DFT results

Rh₃Si₂Y (space group Imma) (r²SCAN meta-GGA geometry, axes labelled b, a, c from longest to shortest) was studied in DFT-r2SCAN, where its specific Sharvin conductance, (001) plane equals 0.142 ×10¹⁵ S/m², its specific Sharvin conductance, (100) plane equals 0.284 ×10¹⁵ S/m², its specific Sharvin conductance, (010) plane equals 0.142 ×10¹⁵ S/m², its specific Sharvin conductance, (110) plane equals 0.247 ×10¹⁵ S/m², its specific Sharvin conductance, (101) plane equals 0.212 ×10¹⁵ S/m² and its specific Sharvin conductance, (011) plane equals 0.145 ×10¹⁵ S/m². Within LAK, Ge₃LuNi (space group Cmmm) (r²SCAN meta-GGA geometry, axes labelled b, a, c from longest to shortest) is found to have a specific Sharvin conductance, (001) plane of 0.428 ×10¹⁵ S/m², a specific Sharvin conductance, (100) plane of 0.449 ×10¹⁵ S/m², a specific Sharvin conductance, (010) plane of 0.196 ×10¹⁵ S/m², a specific Sharvin conductance, (110) plane of 0.442 ×10¹⁵ S/m², a specific Sharvin conductance, (101) plane of 0.407 ×10¹⁵ S/m² and a specific Sharvin conductance, (011) plane of 0.422 ×10¹⁵ S/m². Within r2SCAN+SOC, D019 Al₃La (after r2SCAN structural relaxation) is found to have a specific Sharvin conductance, (0001) plane of 0.466 ×10¹⁵ S/m², a specific Sharvin conductance, (101̄0) plane of 0.223 ×10¹⁵ S/m², a specific Sharvin conductance, (112̄0) plane of 0.225 ×10¹⁵ S/m² and a specific Sharvin conductance, (101̄1) plane of 0.394 ×10¹⁵ S/m². Within DFT-r2SCAN, Cu₂Si₂Sr (space group I4/mmm) (after r2SCAN structural relaxation) is found to have a specific Sharvin conductance, (001) plane of 0.664 ×10¹⁵ S/m², a specific Sharvin conductance, (100) plane of 0.568 ×10¹⁵ S/m², a specific Sharvin conductance, (110) plane of 0.552 ×10¹⁵ S/m², a specific Sharvin conductance, (101) plane of 0.586 ×10¹⁵ S/m² and a specific Sharvin conductance, (111) plane of 0.563 ×10¹⁵ S/m². Ti2CS (space group P63/mmc) (r2SCAN structure) was studied in DFT-r2SCAN, where its specific Sharvin conductance, (0001) plane equals 0.215 ×10¹⁵ S/m², its specific Sharvin conductance, (101̄0) plane equals 0.272 ×10¹⁵ S/m², its specific Sharvin conductance, (112̄0) plane equals 0.275 ×10¹⁵ S/m² and its specific Sharvin conductance, (101̄1) plane equals 0.272 ×10¹⁵ S/m². LaAl2Ge2 (space group P-3m1) (r2SCAN structure) was studied in DFT-PBEsol, where its specific Sharvin conductance, (0001) plane equals 0.201 ×10¹⁵ S/m², its specific Sharvin conductance, (101̄0) plane equals 0.500 ×10¹⁵ S/m², its specific Sharvin conductance, (112̄0) plane equals 0.503 ×10¹⁵ S/m² and its specific Sharvin conductance, (101̄1) plane equals 0.451 ×10¹⁵ S/m². Within DFT-r2SCAN, Rb2Hg7 (space group P-3m1) (r2SCAN structure) is found to have a specific Sharvin conductance, (0001) plane of 0.255 ×10¹⁵ S/m², a specific Sharvin conductance, (101̄0) plane of 0.256 ×10¹⁵ S/m², a specific Sharvin conductance, (112̄0) plane of 0.261 ×10¹⁵ S/m² and a specific Sharvin conductance, (101̄1) plane of 0.268 ×10¹⁵ S/m². Within r2SCAN+SOC, Cu₂GaSr (space group R3̄m) (after r2SCAN structural relaxation) is found to have a specific Sharvin conductance, (0001) plane of 0.234 ×10¹⁵ S/m², a specific Sharvin conductance, (101̄0) plane of 0.738 ×10¹⁵ S/m², a specific Sharvin conductance, (112̄0) plane of 0.725 ×10¹⁵ S/m² and a specific Sharvin conductance, (101̄1) plane of 0.721 ×10¹⁵ S/m². A15 GaNb₃ (space group Pm3̄n) (after r2SCAN structural relaxation) was studied in DFT-PBEsol (remark: the lattice has imaginary phonons at 295 K in one or more functionals), where its specific Sharvin conductance, (001) plane equals 0.960 ×10¹⁵ S/m², its specific Sharvin conductance, (110) plane equals 1.02 ×10¹⁵ S/m² and its specific Sharvin conductance, (111) plane equals 1.05 ×10¹⁵ S/m². Pd5InSe (space group P4/mmm) (r2SCAN structure) was studied in DFT-r2SCAN, where its specific Sharvin conductance, (001) plane equals 0.376 ×10¹⁵ S/m², its specific Sharvin conductance, (100) plane equals 0.357 ×10¹⁵ S/m², its specific Sharvin conductance, (110) plane equals 0.402 ×10¹⁵ S/m², its specific Sharvin conductance, (101) plane equals 0.389 ×10¹⁵ S/m² and its specific Sharvin conductance, (111) plane equals 0.404 ×10¹⁵ S/m². Within DFT-HSE06, Rh (after r2SCAN structural relaxation) is found to have a specific Sharvin conductance, (001) plane of 2.12 ×10¹⁵ S/m², a specific Sharvin conductance, (110) plane of 2.09 ×10¹⁵ S/m² and a specific Sharvin conductance, (111) plane of 1.97 ×10¹⁵ S/m². Within RPBE, Pt2Si (space group I4/mmm) (remark: not checked against measurements) is found to have a specific Sharvin conductance, (001) plane of 0.956 ×10¹⁵ S/m², a specific Sharvin conductance, (100) plane of 0.489 ×10¹⁵ S/m², a specific Sharvin conductance, (110) plane of 0.536 ×10¹⁵ S/m², a specific Sharvin conductance, (101) plane of 0.677 ×10¹⁵ S/m², a specific Sharvin conductance, (111) plane of 0.611 ×10¹⁵ S/m² and an average Sharvin conductance per unit area over all plane orientations of 0.674 ×10¹⁵ S/m². Within LAK, LaPdSb₂ (space group P4/nmm) (after r2SCAN structural relaxation) (remark: without dispersion, so weakly bound layers or chains may lie too far apart) is found to have a specific Sharvin conductance, (001) plane of 0.197 ×10¹⁵ S/m², a specific Sharvin conductance, (100) plane of 0.494 ×10¹⁵ S/m², a specific Sharvin conductance, (110) plane of 0.477 ×10¹⁵ S/m², a specific Sharvin conductance, (101) plane of 0.459 ×10¹⁵ S/m² and a specific Sharvin conductance, (111) plane of 0.458 ×10¹⁵ S/m². Within r2SCAN+SOC, LiRhIn2 (space group Fm-3m) (remark: not checked against measurements) is found to have a specific Sharvin conductance, (001) plane of 0.792 ×10¹⁵ S/m², a specific Sharvin conductance, (110) plane of 0.762 ×10¹⁵ S/m², a specific Sharvin conductance, (111) plane of 0.795 ×10¹⁵ S/m² and an average Sharvin conductance per unit area over all plane orientations of 0.782 ×10¹⁵ S/m². Ga₂Y (space group P6/mmm) (after r2SCAN structural relaxation) was studied in DFT-HSE06 (remark: the lattice has imaginary phonons at 295 K in one or more functionals), where its specific Sharvin conductance, (0001) plane equals 0.413 ×10¹⁵ S/m², its specific Sharvin conductance, (101̄0) plane equals 0.497 ×10¹⁵ S/m², its specific Sharvin conductance, (112̄0) plane equals 0.496 ×10¹⁵ S/m² and its specific Sharvin conductance, (101̄1) plane equals 0.482 ×10¹⁵ S/m². Within r2SCAN+SOC, Co₆Ge₆Mg (space group P6/mmm) (after r2SCAN structural relaxation) is found to have a specific Sharvin conductance, (0001) plane of 0.786 ×10¹⁵ S/m², a specific Sharvin conductance, (101̄0) plane of 0.189 ×10¹⁵ S/m², a specific Sharvin conductance, (112̄0) plane of 0.193 ×10¹⁵ S/m² and a specific Sharvin conductance, (101̄1) plane of 0.438 ×10¹⁵ S/m². Within LAK, Hf₃Ni₂Si₃ (space group Cmcm) (r²SCAN geometry, a < b < c setting) is found to have a specific Sharvin conductance, (001) plane of 0.447 ×10¹⁵ S/m², a specific Sharvin conductance, (100) plane of 0.314 ×10¹⁵ S/m², a specific Sharvin conductance, (010) plane of 0.449 ×10¹⁵ S/m², a specific Sharvin conductance, (110) plane of 0.345 ×10¹⁵ S/m², a specific Sharvin conductance, (101) plane of 0.332 ×10¹⁵ S/m² and a specific Sharvin conductance, (011) plane of 0.444 ×10¹⁵ S/m². Within DFT-HSE06, GeNiSr (space group Pnma) (r2SCAN cell and atomic positions, with c > a > b) is found to have a specific Sharvin conductance, (001) plane of 0.241 ×10¹⁵ S/m², a specific Sharvin conductance, (100) plane of 0.166 ×10¹⁵ S/m², a specific Sharvin conductance, (010) plane of 0.235 ×10¹⁵ S/m², a specific Sharvin conductance, (110) plane of 0.230 ×10¹⁵ S/m², a specific Sharvin conductance, (101) plane of 0.171 ×10¹⁵ S/m² and a specific Sharvin conductance, (011) plane of 0.256 ×10¹⁵ S/m². Within RPBE, C15 Al2Sc (space group Fd-3m) (remark: not checked against measurements) is found to have a specific Sharvin conductance, (001) plane of 0.518 ×10¹⁵ S/m², a specific Sharvin conductance, (110) plane of 0.533 ×10¹⁵ S/m², a specific Sharvin conductance, (111) plane of 0.533 ×10¹⁵ S/m² and an average Sharvin conductance per unit area over all plane orientations of 0.531 ×10¹⁵ S/m². Within DFT-PBEsol, Ga (space group Cmce) (r2SCAN structure, axes a < c < b) is found to have a specific Sharvin conductance, (111) plane of 0.501 ×10¹⁵ S/m². Within LAK, Ni2SbTe2 (space group P63/mmc) (r2SCAN structure) (remark: without dispersion, so weakly bound layers or chains may lie too far apart) is found to have a specific Sharvin conductance, (0001) plane of 0.163 ×10¹⁵ S/m², a specific Sharvin conductance, (101̄0) plane of 0.396 ×10¹⁵ S/m², a specific Sharvin conductance, (112̄0) plane of 0.395 ×10¹⁵ S/m² and a specific Sharvin conductance, (101̄1) plane of 0.389 ×10¹⁵ S/m². kotulskite (PdTe) (after r2SCAN structural relaxation) was studied in DFT-PBEsol, where its specific Sharvin conductance, (0001) plane equals 0.908 ×10¹⁵ S/m², its specific Sharvin conductance, (101̄0) plane equals 0.601 ×10¹⁵ S/m², its specific Sharvin conductance, (112̄0) plane equals 0.631 ×10¹⁵ S/m² and its specific Sharvin conductance, (101̄1) plane equals 0.678 ×10¹⁵ S/m². A15 Mo3Si (space group Pm-3n) was studied in RPBE (remark: not checked against measurements), where its specific Sharvin conductance, (001) plane equals 0.785 ×10¹⁵ S/m², its specific Sharvin conductance, (110) plane equals 0.751 ×10¹⁵ S/m², its specific Sharvin conductance, (111) plane equals 0.750 ×10¹⁵ S/m² and its average Sharvin conductance per unit area over all plane orientations equals 0.764 ×10¹⁵ S/m². Within r2SCAN (VASP), L12 LaSn₃ (remark: not checked against measurements; the lattice has imaginary phonons at 295 K in one or more functionals) is found to have a specific Sharvin conductance, (001) plane of 0.834 ×10¹⁵ S/m², a specific Sharvin conductance, (110) plane of 0.755 ×10¹⁵ S/m², a specific Sharvin conductance, (111) plane of 0.704 ×10¹⁵ S/m² and an average Sharvin conductance per unit area over all plane orientations of 0.823 ×10¹⁵ S/m².